Computed values

Q: What does r2SCAN+rVV10 give for triclinic C16H26FeSe2Si2 (space group P-1)?
A: The calculated band gap is 3.22 eV.

Q: What does r2SCAN+rVV10 shifted to the HSE06 gap give for orthorhombic NiPt2Rb2Se4 (space group Fmmm)?
A: The calculated blueshift of the absorption onset from the bandgap is 0.18 eV, the energy at which direct absorption first reaches 10 per micrometre is 2.81 eV, the direct-transition absorption coefficient α(589 nm) is 4.0 per μm and the η_max of an ideal 0.5 μm thick solar cell (direct transitions only) is 24.3 %.

Q: What does r²SCAN give for NbCoB3 (space group Cmcm)?
A: The elastic modulus c44 is 195 GPa, the elastic modulus c55 is 218 GPa and the elastic modulus c66 is 206 GPa.

Task: estimate the r²SCAN result for rhombohedral Ir7Ni2Sr3 (space group R-3m).
Answer: calculated E_g (with SOC) 0.00 eV

Q: What does r²SCAN give for rhombohedral Co9YZr2 (space group R-3m)?
A: The normalized volume derivative of the magnetic moment, (V/M)(dM/dV) is 1.32 and the bulk modulus B is 149 GPa.

Task: estimate the r²SCAN result for orthorhombic PdPrSn (space group Pnma).
Answer: real permittivity ε′ at 633 nm 2.6 and ε_2 at 633 nm 13

Q: What does r²SCAN give for hexagonal P2PtTh2 (space group P6_3/mmc)?
A: The volume-normalised absorption cross-section of a small spherical particle in water over 400–700 nm is 16 μm²/μm³ and the volume-normalised absorption cross-section of a small spherical particle in water over 700–1350 nm is 5.4 μm²/μm³.

Q: What does r²SCAN give for Ca2MgUS6 (space group P21/c)?
A: The absolute value of the nuclear quadrupole coupling constant of magnesium is 1.29 MHz, the position of the highest-frequency peak in the magnesium NQR spectrum is 0.354 MHz, the EFG V_zz (U) is 9.35 ×10²¹ V/m² and the U quadrupolar asymmetry parameter η_Q is 0.88.

Task: estimate the r²SCAN result for orthorhombic As4Ni6P2Sr3 (space group Immm).
Answer: reflectance at 450 nm 35 %, reflectance at 550 nm 45 %, reflectance at 633 nm 51 % and reflectance at 650 nm 52 %

Q: What does r²SCAN give for rhombohedral Al9DyNi3 (space group R32)?
A: The heat of formation is -0.56 eV/atom.

Q: What does r²SCAN give for hexagonal GaHfIr (space group P-62m)?
A: The bulk modulus B is 175 GPa.

Task: estimate the r²SCAN result for Hf3Ga5 (space group Cmcm).
Answer: volume-normalised absorption cross-section of a small spherical particle in water over 400–700 nm 11 μm²/μm³ and volume-normalised absorption cross-section of a small spherical particle in water over 700–1350 nm 4.7 μm²/μm³

Q: What does r2SCAN+rVV10 shifted to the HSE06 gap give for HfHSBr (space group R3m)?
A: The n(0) is 2.55, the ε_∞ is 6.52, the n(589 nm) is 2.70, the double refraction at long wavelengths is 0.196, the refractive-index anisotropy at 589 nm is 0.257 and the Abbe value is 13.

Task: estimate the r²SCAN result for orthorhombic Al4BaRu (space group Pmma).
Answer: barium 5d density of states at the Fermi energy per eV per barium atom 0.55, ruthenium 4d density of states at the Fermi energy per eV per ruthenium atom 0.75 and aluminum 3p density of states at the Fermi energy per eV per aluminum atom 0.40

Task: estimate the r2SCAN+U result for trigonal F9Mn2Tl3V (space group P-3m1).
Answer: absolute value of the nuclear quadrupole coupling constant of vanadium 0.042 MHz and position of the highest-frequency peak in the vanadium NQR spectrum 0.009 MHz

Task: estimate the r²SCAN result for tetragonal AuGa7La2 (space group P4mm).
Answer: Ga 4s electron count per atom (filled states) 1.0, E_F-referenced center of mass of the occupied Ga 4s partial DOS -6.85 eV, Ga 4p electron count per atom (filled states) 2.1 and E_F-referenced center of mass of the occupied Ga 4p partial DOS -3.69 eV

Q: What does r²SCAN give for Zr7N8 (space group P-1)?
A: The modulus of rigidity is 153 GPa, the Young's modulus is 377 GPa, the Poisson's ratio σ is 0.23, the ρ is 6.57 g/cm^3, the bulk modulus B is 234 GPa and the Ranganathan–Ostoja-Starzewski anisotropy index is 0.09.

Q: What does r2SCAN+rVV10 shifted to the HSE06 gap give for trigonal Ca5H2O6 (space group P-3m1)?
A: The refractive index perpendicular to the c axis at 589 nm is 1.78 and the c-axis refractive index at 589 nm is 1.77.

Q: What does r2SCAN+rVV10 give for triclinic Cl5HgOs (space group P-1)?
A: The absolute value of the spin moment μ_S at the Os site (SOC included) is 0.13 μ_B and the total spin magnetic moment with spin-orbit coupling is 0.24 μB per formula unit.

Q: What does r²SCAN give for Ta3Ru (space group Pm-3n)?
A: The EFG V_zz (Ta) is 23.7 ×10²¹ V/m², the Ta quadrupolar asymmetry parameter η_Q is 0.00, the absolute value of the nuclear quadrupole coupling constant of tantalum is 1819 MHz, the position of the highest-frequency peak in the tantalum NQR spectrum is 390 MHz and the EFG V_zz (Ru) is 0.00 ×10²¹ V/m².

Task: estimate the r2SCAN+U result for CuCoRhF6 (space group Pc).
Answer: Cu–F nearest-neighbor distance 1.95 Å, Co–F nearest-neighbor distance 1.96 Å and Rh–F nearest-neighbor distance 1.99 Å

Task: estimate the r²SCAN result for NdPdCd2 (space group Cmcm).
Answer: reflectance at 450 nm 58 %, reflectance at 550 nm 58 %, reflectance at 633 nm 53 % and reflectance at 650 nm 51 %

Q: What does r²SCAN give for orthorhombic Gd3NSe3 (space group Pnma)?
A: The Gd–N nearest-neighbor distance is 2.19 Å and the Gd–Se nearest-neighbor distance is 2.85 Å.

Task: estimate the r²SCAN result for monoclinic Ca6InMg3 (space group P2_1/m).
Answer: Ca–In nearest-neighbor distance 3.18 Å, Ca–Mg nearest-neighbor distance 3.32 Å and NN Ca–Ca separation 3.57 Å

Task: estimate the r²SCAN result for tetragonal ordered LaSn2.5Ge0.5 (space group I4mm).
Answer: La 5d electron count per atom (filled states) 2.3, E_F-referenced center of mass of the occupied La 5d partial DOS -2.93 eV, La 4f electron count per atom (filled states) 0.2, E_F-referenced center of mass of the occupied La 4f partial DOS -1.24 eV, Sn 5s electron count per atom (filled states) 1.5 and E_F-referenced center of mass of the occupied Sn 5s partial DOS -7.02 eV

Task: estimate the r²SCAN result for CaAuSb (space group P63/mmc).
Answer: calculated E_g (with SOC) 0.00 eV

Task: estimate the r²SCAN result for tetragonal Ru2Ta2Y (space group I4/mmm).
Answer: reflectance at 450 nm 47 %, reflectance at 550 nm 48 %, reflectance at 633 nm 47 % and reflectance at 650 nm 48 %

Q: What does r2SCAN+U give for monoclinic FeLi4O6Sn (space group C2)?
A: The effective electron mass at 19° to the c direction is 3.6 m_0, the m_e*[010] is 3.7 m_0 and the electron effective mass m* along a direction tilted 19° from the reciprocal axis a* is 6.4 m_0.

Task: estimate the r²SCAN result for tetragonal BaCuF4 (space group I4/mcm).
Answer: valence-band separation E_v1 − E_v2 within the VBM spin channel 0.00 eV

Task: estimate the r2SCAN+U result for monoclinic Au2NiO6Sc (space group C2/c).
Answer: atomic volume 12.4 Å³ per atom

Q: What does r2SCAN+U give for CaCrAs2O7 (space group P21/c)?
A: The CBM effective mass is 0.53 m_0.

Q: What does HSE06 give for monoclinic C3H8N4O2S (space group P2_1/c)?
A: The calculated direct gap E_g^dir is 4.36 eV and the calculated E_g (with SOC) is 4.36 eV.